Calculated properties

YNiZn4 in P-6m2 by HSE06 => density of states within about 0.2 eV of the Fermi level 0.377 states/eV per atom